Computed values

a freestanding (101)-oriented ZrO2 thin film 8 cation layers thick, cut from the ferroelectric orthorhombic Pca2_1 phase (polar axis c, 1×2 cell, with 3 × (F⁻ added on the positive face and O replaced by F on the negative face) per 74 Å² cell) was studied in r2SCAN on r2SCAN+rVV10 geometries (remark: not checked against measurements), where its polymorph energy of the bulk from which the slab was cut, measured from the monoclinic (P21/c) bulk equals 50.0 meV per cation and its vacuum-level shift on going from the negatively to the positively polarised face equals 1.19 eV.
B2 ruthenium aluminide [Pm-3m] was studied in DFT (PBEsol) (remark: not checked against measurements), where its ρλ at constant λ equals 5.53 ×10⁻¹⁶ Ω m².
Within DFT (PBEsol), the band of the rock of AsH2 bonded to Si (one mode per cell) at the reacting site after the step AsH3(g) → AsH2* + H* (at neighbouring atoms of two dimers in one row (bare Si and bare Ge)) on bare silicon (001) surface with a 2×1 reconstruction (2.4 nm² cell) (remark: not checked against measurements; the product may have lower forms) is found to have an IR intensity per cell from the dynamic dipole normal to the surface of 2.4 km/mol.
lithium niobate (LiNbO3) [R3c] (LiNbO3-type structure, in tension along [10-11], other stresses relaxed) was studied in r2SCAN meta-GGA (remark: the structure may change to another form before the highest stress; past the first instability in r2SCAN), where its lateral strain in the [-12-10] direction at 22.5% elongation equals -0.6 %.
The reaction B-C + H2O → B-OH + H-C of one molecule with one B-C bond in Si28B24N54C8H10 model of amorphous SiBCN with 8 at.% hydrogen (at one 1.61 Å bond picked as typical, with the attacked B bonded to 2 N and 1 C, and the leaving C to 1 B and 3 Si at angles of 102°, 110° and 132° to the bond) was studied in r2SCAN+rVV10 (remark: this method missed its lab check on reaction energies; the glass is a bond-switching model; this glass's gap and easiest reactions may be those of defects), where its E(product) − E(empty glass) − E(free molecule) equals -1.05 eV.
Within r2SCAN+rVV10, the band of the O-H stretch of hydrogen-bonded OH bonded to two Hf (2 modes per cell) at the reacting site before the step O-H* + SiMe3(NMe2) → O-SiMe3* + HNMe2 on hydroxylated (001) surface of monoclinic HfO2 with 7.6 bridging OH groups per nm² (1.1 nm² cell) is found to have a bond length averaged over the stretching bonds of 0.981 Å, a bond-projected interatomic force constant in Cartesian coordinates of 40.7 eV/Å² and a HB length (H...O) of 1.96 Å.
Within RPBE//rev-vdW-DF2, the dissociation of adsorbed Ta(HCl)(NH2)Cl to adsorbed Ta(NH2)Cl and HCl on N-terminated ε-TaN(10-11) (remark: a reactant or product has no intact minimum; further bonds break past the saddle) is found to have an ETS − EIS, with the adsorbed reactant as initial state of 0.40 eV.
atomic I adsorbed on Si-terminated TaSi2(10-12) was studied in optB88-vdW//rev-vdW-DF2 (remark: the same calculation in rev-vdW-DF2 missed its lab check on binding energies; the surface itself rearranges), where its harmonic-oscillator adsorption free energy at 10 Pa, 200 °C equals -1.73 eV, its harmonic-oscillator adsorption free energy at 10 Pa, 300 °C equals -1.52 eV and its harmonic-oscillator adsorption free energy at 10 Pa, 400 °C equals -1.31 eV.
BaNi2Al9 [P6/mmm] (r2SCAN structure) was studied in r2SCAN + Boltzmann transport with a constant mean free path (remark: not checked against measurements), where its transverse orbital magnetoresistance ratio averaged over three axes for field times mean free path of 100 T nm equals 2.8 %, its transverse orbital magnetoresistance ratio averaged over three axes for field times mean free path of 1000 T nm equals 56 %, its longitudinal orbital magnetoresistance Δρ/ρ at Bℓ = 100 T nm, averaged over three axes equals 1.4 % and its longitudinal orbital magnetoresistance Δρ/ρ at Bℓ = 1000 T nm, averaged over three axes equals 21 %.
a three-Ga-backed N dangling-bond trap near Si3N4 on polar-face GaN (1.0 Å into the GaN from interface 2, the N face, (000-1), of GaN against Si3N4) was studied in HSE06 hybrid DFT (remark: one site in one model; this method missed its lab check), where its isotropic 14N hyperfine splitting constant of the atom bearing the most spin density, in the 0 charge state equals 35.1 MHz.
The reaction 2 Bi (top layer) → Bi2(g) + a dimer vacancy (desorption of a group V dimer) at the two atoms of one dimer (bare Bi and bare Bi) on clean Si(001)-2×1, strained by +3.0% in its plane (2.51 nm² cell) was studied in RPBE//r2SCAN+rVV10 (remark: not checked against measurements; its electronic state is in doubt), where its reaction energy ΔEr to the isolated products equals 4.71 eV.
the reaction Ru(dmbd)(CO)3* → Ru(CO)3* + dmbd* on Ru(0001) precovered with 5.0 O per nm² (1.59 nm² cell, dmbd: 2,3-dimethylbutadiene) was studied in harmonic transition-state theory on r2SCAN+rVV10//rev-vdW-DF2 (remark: the same calculation in rev-vdW-DF2 missed its lab check on clean surfaces' barriers; the layer rearranges into a higher form than its reference, and a lower one may exist; a lower path may have been missed; only an estimate, as no saddle converged; may be too fast, as any rise to the separated fragments isn't counted; further bonds break past the saddle), where its log10 kf(200 °C) in s⁻¹ equals -9.7, its log10 kf(300 °C) in s⁻¹ equals -5.8, its log10 kf(400 °C) in s⁻¹ equals -3.1 and its log10(sr) at 300 °C, with sr the reactive sticking coefficient without blocking by the layer equals 0.0.
Within LAK on r2SCAN geometries, a Ga atom (bonded to 4 O and 1 H; to 5 O without the defect; 1.77 Å from the defect) at an O vacancy holding one H (charge +1; as H on metal; the missing O was bonded to 3 Ga; nearest metals Ga at 1.8 Å, Ga at 1.9 Å, Ga at 2.4 Å, Ga at 3.3 Å and Ga at 3.6 Å) in Ga2O3 in the amorphous phase (remark: such values missed their lab check; a learned potential made the glass) is found to have a ⁷¹Ga quadrupolar coupling constant C_Q of 9.8 MHz.
Within binary-encounter-Bethe (BEB) theory on Hartree-Fock orbitals with an ωB97M-V threshold, gaseous TaCl4(OiPr) (name: tetrachloro(isopropoxo)tantalum) (remark: not checked against measurements; Hartree-Fock's electronic state may differ from DFT's) is found to have a peak total electron-impact ionisation cross-section of 24.0 Å² and an electron ionization (EI) cross-section peak energy of 76 eV.
Interstitial helium at an extrinsic stacking fault (ESF) on the (111) plane of copper (Cu) [Fm-3m] was studied in RPBE on r2SCAN geometries (remark: not checked against measurements), where its segregation energy at the lowest-energy site in the fault (negative = bound) equals -0.045 eV.
Within PBE0-D3(BJ)/SMD//B3LYP-D4, Ti–O bond cleavage in Ti(OH)2F-OTi(OH)3 (a cluster model of TiO2) by F⁻ in aqueous solution (3 further explicit waters, etchant at 1 mol/L, a path on which the metal first binds the new group) (remark: this method missed its lab check; the metal has fewer neighbors than in many solids, so may react far more easily than its film; the metal may hold too few waters; ωB97M-V's barriers on metals are below measured ones; forms with a further bridge, which can be much lower, were left out) is found to have an effective activation Gibbs energy at 25 °C (maximum rise above the lowest preceding minimum, reactants included) of 41.9 kJ/mol and a log10 k (Eyring, per bond, k in s⁻¹, 25 °C, 1 M etchant) of 5.4.